Calculated properties

triclinic Mn5TiP6O24 (P1); r2SCAN+U; electron band mass: 1.30 m_e
Fe(SCN)2 (C2/m); r2SCAN+rVV10; electron band mass: 3.70 m_e
triclinic C24H34O14 (P-1); r2SCAN+rVV10; electron band mass: 3.40 m_e
cubic FeN (iron mononitride) (F-43m); r2SCAN meta-GGA; electron band mass: 0.97 m_e
monoclinic NbY2LiO6 (P21/c); r2SCAN meta-GGA; electron band mass: 1.40 m_e
triclinic C14H11F2N3S (P-1); r2SCAN+rVV10; electron band mass: 7.20 m_e
triclinic C16H14O10 (P-1); r2SCAN+rVV10; electron band mass: 2.50 m_e
monoclinic YbSrI4 (P2/m); r2SCAN+rVV10; electron band mass: 0.56 m_e
orthorhombic PuCuKTe3 (Cmcm); r2SCAN+rVV10; electron band mass: 6.70 m_e
NiW3(PO4)6 (P1); r2SCAN+U; electron band mass: 5.00 m_e
trigonal PrPbTlBr6 (P-31c); r2SCAN+rVV10; electron band mass: 2.90 m_e
trigonal PtFePbO6 (P-3); r2SCAN meta-GGA; electron band mass: 0.67 m_e
monoclinic KInS2O8 (C2/m); r2SCAN meta-GGA; electron band mass: 0.77 m_e
BaSrAsH (P63mc); r2SCAN+rVV10; electron band mass: 1.80 m_e
tetragonal PtCs2I4 (I4/mmm); r2SCAN+rVV10; electron band mass: 0.71 m_e
rhombohedral AuNiF6 (R-3); r2SCAN+U; electron band mass: 3.30 m_e
tetragonal PbZrO3 (lead zirconate) (I4/mcm); r2SCAN meta-GGA; electron band mass: 0.34 m_e
Sc4Hf3O12 (P-1); r2SCAN meta-GGA; electron band mass: 3.30 m_e
monoclinic SnCdAg2SeS3 (Cm); r2SCAN+rVV10; electron band mass: 0.12 m_e
Ba3HoInS6 (R-3c); r2SCAN+rVV10; electron band mass: 0.73 m_e
trigonal TiBaTeO6 (P312); r2SCAN meta-GGA; electron band mass: 0.96 m_e
orthorhombic Pt2PdSrO6 (Cmmm); r2SCAN meta-GGA; electron band mass: 2.40 m_e
monoclinic Cu2GeSe3 (copper germanium selenide) (Cc); HSE06 + spin-orbit coupling; electron band mass: 0.10 m_e
monoclinic Cu3NiO9P2 (P21/c); r2SCAN+U; electron band mass: 24.00 m_e
Ba2MgC6O6N6 (R-3); r2SCAN meta-GGA; electron band mass: 2.10 m_e
orthorhombic SrHfS3 (strontium hafnium sulfide) (Pmc21); r2SCAN meta-GGA; electron band mass: 0.33 m_e
trigonal V2MnBaLi2O8 (P-3); r2SCAN+U; electron band mass: 9.60 m_e
MnSeO4 (Cmcm); r2SCAN+U; electron band mass: 0.50 m_e
cubic MnNa6I2Br6 (Fm-3m); r2SCAN+U+rVV10; electron band mass: 0.36 m_e
triclinic C14H30CuN8O2S2 (P-1); r2SCAN+rVV10; electron band mass: 8.10 m_e
AlSe (C2/m); r2SCAN+rVV10; electron band mass: 0.48 m_e
kolbeckite (ScPO4·2H2O); r2SCAN meta-GGA; electron band mass: 8.90 m_e